Calculated properties

Crystal	Space group	Case	Theory	Result
ordered In0.75Al0.25P	R3m	+1% biaxial strain in the (0001) plane	PET-OMAD-S (machine-learned potential)	average volume per atom 24.4 Å^3/atom
FePd3Cu3Al	P-4m2	+1.6% biaxial strain in the (001) plane	DFT (PBEsol)	a-axis lattice constant 3.754 angstrom; c 7.444 angstrom; ρ 9.385 g/cm³; average nearest-neighbor distance ⟨dNN⟩ 2.615 angstrom; shortest Fe–X distance (X in the first shell) 2.654 angstrom; longest Fe–neighbour distance in the first coordination sphere 2.698 angstrom
ZrSnS4	-	ultrathin sheet	DFT (PBE)	calculated band gap 0.32 eV
InVCSn	P3m1	at 2 GPa	MACE-MPA-0 (machine-learned potential)	average volume per atom 19.2 Å^3/atom